According to r²SCAN+D3(BJ), As2OSe2 (space group C2/m) has a formation energy of -0.44 eV/atom. At the HSE06 level, neutral platinum on the tungsten site (next to 4 Pt, 4 Ru and 4 W) in W3Ru3Pt2 intermetallic (space group Pmmm) (32-atom host supercell) shows a density of states within about 0.4 eV of the Fermi level of 0.422 states/eV per atom. According to PBEsol, Na2IrO4 (sodium iridium oxide) (space group C2/m) has a magnetic moment of 0.14 μB/atom. At the r2SCAN level, a zinc-for-aluminum substitution (next to 8 Al, 2 Nb, 1 Ta and 1 W) in TaNbWAl9 intermetallic (space group Fmm2) (substitution level 1/27) shows a density of states within about 0.4 eV of the Fermi level of 0.242 states/eV per atom.